Computed values

Within PET-OMat-S (machine-learned potential), the (110) surface of L10 FeNi in P4/mmm (5.2 Å film) is found to have a surface energy of 2.5 J/m^2.

Within PET-OMAD-S (machine-learned potential), the (010) face of TiVSi4 in Amm2, #38 (8.6-Å-thick slab) is found to have a surface energy of 2.0 J/m^2.

Within DFT-r2SCAN, the (100) surface of ZrMoIr2Si2 in Pmn21 (5.7 Å film) is found to have a surface energy of 2.7 J/m^2.

Within DFT-r2SCAN, the (001) face of YbSi in Cmcm, #63 (7.7-Å-thick slab) is found to have a surface energy of 1.0 J/m^2.

Within r2SCAN+rVV10, the (100) face of TiVW2N2 in Imm2, #44 (4.2-Å-thick slab) (remark: doubtful: it includes the strain energy of another functional's geometry) is found to have a surface energy of 2.3 J/m^2.

The (100) face of HfO2 in P4_2/nmc, #137 (10.7-Å-thick slab) was studied in SevenNet-0 (machine-learned potential), where its surface energy equals 1.0 J/m^2.

The (010) surface of TiIrO4 in Cmmm (9.8 Å film) was studied in DFT (LDA) (remark: doubtful: it includes the strain energy of another functional's geometry), where its surface energy equals 1.3 J/m^2.

Within r2SCAN+rVV10, the (111) face of face-centered cubic Ru (6.5-Å-thick slab) is found to have a surface energy of 2.9 J/m^2.

Within MACE-MPA-0 (machine-learned potential), the (110) surface of TiCoCu2 in Pmmm (4.3 Å film) is found to have a surface energy of 1.3 J/m^2.

Within MACE-MPA-0 (machine-learned potential), the (010) surface of AuCuSn2 in Imm2 (16.0 Å film) is found to have a surface energy of 0.8 J/m^2.

Within MACE-MPA-0 (machine-learned potential), the (11-20) face of ordered InP0.2As0.2Sb0.6 in R3m, #160 (6.7-Å-thick slab) is found to have a surface energy of 0.4 J/m^2.

The (100) face of SnPbSeTe in P4/nmm, #129 (8.8-Å-thick slab) was studied in DFT (LDA), where its surface energy equals 0.4 J/m^2.

The (11-20) face of 2H-AlP (3.9-Å-thick slab) was studied in WC (remark: doubtful: it includes the strain energy of another functional's geometry), where its surface energy equals 0.8 J/m^2.

Within DFT-PBE, the (10-10) face of TaNb2C3 in P-3m1, #164 (5.4-Å-thick slab) (remark: doubtful: it includes the strain energy of another functional's geometry) is found to have a surface energy of 3.2 J/m^2.

Within MACE-MPA-0 (machine-learned potential), the (101) surface of In in I4/mmm (10.8 Å film) (remark: doubtful) is found to have a surface energy of 0.3 J/m^2. In experiments on In (I4/mmm), the mean surface energy is 0.6 J/m².

Within PET-OMAD-S (machine-learned potential), the (100) surface of Cu2NI in I-4m2 (7.1 Å film) is found to have a surface energy of 0.3 J/m^2.